Simulation summary

Calculations on CuAu-I AlGaAs$_{2}$ (-1.5% biaxial strain in the (110) plane) with DFT-LDA yield a calculated band gap of 0.69 eV.
Calculations on NaLaTi$_{2}$O$_{6}$ (space group Fm$\bar{3}$m) (at 12 GPa) with r²SCAN yield a calculated band gap of 2.34 eV.
With r2SCAN+rVV10, we obtain for CuGaSTe (space group R3m) (+1% uniaxial strain along [0001]) a calculated band gap of 0.20 eV.
With GGA-PBE, we obtain for ScBAs$_{2}$ (space group Cm) (+3% biaxial strain in the (001) plane, other dimensions held) a calculated band gap of 0.00 eV.
With DFT-LDA, we obtain for Sc$_{2}$Ge$_{2}$Te$_{5}$ (space group P$\bar{3}$m1) (-3% biaxial strain in the (0001) plane) a calculated band gap of 0.36 eV.
Calculations on Re$_{3}$C (space group Cmcm) (on the lattice of Re3B) with r²SCAN yield a calculated band gap of 0.00 eV.
Calculations on Zn2Cd2SeTe3 (space group C2) with GGA-PBE yield a calculated band gap of 0.92 eV.
With HSE06@PBE, we obtain for a 2D slab of GaSe a calculated band gap of 2.59 eV.
Calculations on SiWO$_{5}$ (space group Pm) with GGA-PBE yield a calculated band gap of 2.56 eV.
With GGA-PBEsol, we obtain for Al$_{6}$PNAs$_{4}$ (space group Pmm2) a calculated band gap of 0.00 eV.
Calculations on a 2D slab of W$_{2}$S$_{3}$Se (+0.5% uniaxial strain along a shortest lattice vector) with GGA-PBEsol yield a calculated band gap of 1.82 eV.
With GGA-PBEsol, we obtain for Ta$_{2}$Sb (space group P6$_{3}$/mmc) a calculated band gap of 0.00 eV.